{"compound": "Ca3Sn2", "space_group": "P43212, tetragonal", "method": "r2SCAN", "volume [Å³/atom]": 30.3}
{"compound": "Mo2Ir3Zn", "space_group": "P4/mmm, tetragonal", "method": "r2SCAN", "volume [Å³/atom]": 14.4}
{"compound": "HfNi4B4", "space_group": "P42/nmc", "method": "r2SCAN", "volume [Å³/atom]": 9.3}
{"compound": "LaMg3Pd2", "space_group": "P6/mmm, hexagonal", "method": "r2SCAN", "volume [Å³/atom]": 21.3}
{"compound": "La2Pd5Si2", "space_group": "P4/mmm, tetragonal", "method": "r2SCAN", "volume [Å³/atom]": 18.5}
{"compound": "Cs2H6TeO6Cl2", "space_group": "P21/c, monoclinic", "method": "r2SCAN", "volume [Å³/atom]": 15.6}
{"compound": "La3Cu2Sn2", "space_group": "Immm, orthorhombic", "method": "r2SCAN", "volume [Å³/atom]": 27.6}
{"compound": "Ba2GeSbAs", "space_group": "P21/m, monoclinic", "method": "r2SCAN+rVV10", "volume [Å³/atom]": 35.6}
{"compound": "CaLa2Y2", "space_group": "R-3m", "method": "r2SCAN", "volume [Å³/atom]": 37.3}
{"compound": "Cu2Sn", "space_group": "Fd-3m, cubic", "method": "r2SCAN", "volume [Å³/atom]": 15.3}
{"compound": "Na8VAs4", "space_group": "Fd-3m, cubic", "method": "r2SCAN", "volume [Å³/atom]": 24.5}
{"compound": "YH2Br", "space_group": "R-3m, rhombohedral", "method": "r2SCAN+rVV10", "volume [Å³/atom]": 15.6}
{"compound": "YPdZn", "space_group": "C2/m, monoclinic", "method": "r2SCAN", "volume [Å³/atom]": 19.5}
{"compound": "CaLa3S4", "space_group": "Cmmm", "method": "r2SCAN", "volume [Å³/atom]": 25.0}
{"compound": "Sr2YCu2FeO7", "space_group": "Ima2, orthorhombic", "method": "r2SCAN+U", "volume [Å³/atom]": 13.0}
{"compound": "Y2NiAlSi", "space_group": "Imm2, orthorhombic", "method": "r2SCAN", "volume [Å³/atom]": 19.7}